{"compound": "PtSe2", "space_group": "R-3m", "system": "sheet, 3 layers", "method": "r²SCAN+rVV10", "calculated smallest valence-to-conduction band gap at the same k-point [eV]": 1.094}
{"compound": "(110)-oriented cubic RhRuNbSc surface", "space_group": "F-43m", "system": "thickness t = 6.7 Å", "method": "r²SCAN", "near-Fermi-level density of states (DOS, window half-width ≈ 0.2 eV) [states/eV per atom]": 0.667}
{"compound": "(11-20)-oriented hexagonal ZnLaSi surface", "space_group": "P6_3/mmc", "system": "thickness t = 4.2 Å", "method": "SevenNet-l3i5 (machine-learned potential)", "specific surface energy [J m-2]": 0.99}
{"compound": "trigonal TiBaAs2O8", "space_group": "P-3", "system": "neutral native Ti interstitial, 36-atom simulation cell, with respect to the elemental phases", "method": "r²SCAN+D3(BJ)", "defect formation energy [eV]": -2.41}
{"compound": "triclinic Nb3TaO10", "space_group": "P1", "system": "substitutional S impurity at the O site (site 2 of 10), substituted fraction x = 1/20", "method": "SevenNet-0 (machine-learned potential)", "ΔE_sub [eV]": 3.20}
{"compound": "cubic AlCu4Sc", "space_group": "F-43m", "system": "neutral N interstitial, 24-atom simulation cell, with respect to the elemental phases", "method": "r²SCAN", "defect formation energy [eV]": 0.27}
{"compound": "(11-20)-oriented trigonal Zr4CSb2As surface", "space_group": "P-3m1", "system": "thickness t = 3.6 Å", "method": "HSE06", "remark": "doubtful: it includes the strain energy of another functional's geometry", "specific surface energy [J m-2]": 1.07}
{"compound": "monoclinic ZnMgSSe", "space_group": "Cm", "system": "substitutional Li impurity at the Zn site (site 1 of 3), substituted fraction x = 1/9", "method": "GGA-PBEsol", "ΔE_sub [eV]": 0.42}
{"compound": "(101)-oriented tetragonal Ru2LaSb2 surface", "space_group": "I4/mmm", "system": "thickness t = 12.3 Å", "method": "N12", "remark": "doubtful: it includes the strain energy of another functional's geometry", "specific surface energy [J m-2]": 1.38}
{"compound": "RhAsTe", "space_group": "P213", "system": "(001) surface, 15.4 Å film", "method": "OFR2", "calculated bandgap energy [eV]": 0.17}
{"compound": "4H-tin(IV) sulfide", "system": "substitutional Bi impurity at the S site (site 2 of 2), substituted fraction x = 1/16", "method": "LDA", "remark": "doubtful: it includes the strain energy of another functional's geometry", "ΔE_sub [eV]": 1.88}
{"compound": "monoclinic MoWSe2Te2", "space_group": "C2/m", "method": "rev-vdW-DF2", "remark": "doubtful", "electron effective mass m* [m_e]": 0.56}